Simulation summary

LDA predicts that the point defect Va_Ga^{0} (site 1 of 4) in ordered Ga0.5Al0.5P0.875As0.125 (R3m) (48-atom simulation cell, with respect to the elemental phases) (remark: doubtful: it includes the strain energy of another functional's geometry) has a formation enthalpy of 4.50 eV.
BEEF-vdW gives a (100)-oriented BaPdSn3 surface (I4mm) (film thickness 4.9 Å) a WF of 3.93 eV.
PBEsol predicts that a (010)-oriented KZrSe2F surface (P21/m) (film thickness 3.8 Å) has an ionisation energy of 5.98 eV.
HSE06 predicts that the point defect Va_Eu^{0} in Eu3B2O6 (R-3c) (44 atoms/cell) has a calculated widest DOS gap near the Fermi level EF of 2.390 eV, a cell spin magnetic moment of 75 Bohr magnetons and a maximum atom-resolved spin moment of 6.728 Bohr magnetons.
vdW-DF2 predicts that the point defect Sb_Zn in BeZnSi2P4 (I-4) (1 out of 4) has a calculated gap between the highest occupied and lowest unoccupied levels of 0.000 eV.
r²SCAN+rVV10 gives TaMo3Se8 (Pm) a unit-cell parameter a of 6.709 Å, a unit cell dimension b of 3.353 Å, a c of 11.61 Å, a density ρ of 7.304 g/cc, an average nearest-neighbor distance ⟨dNN⟩ of 2.535 Å and a β (conventional cell) of 106.7 deg.
r²SCAN+rVV10 predicts that a neutral Ni vacancy (site 3 of 3) in PtNi3O6 (R3) (40-atom cell) has a cell spin magnetic moment of 0.000 Bohr magnetons and a maximum atom-resolved spin moment of 1.567 Bohr magnetons.
r2SCAN gives the (10-10) surface of MnNi3Zn2 (P-3m1) (7.0 Å film) an E_surf of 2.06 J/m2.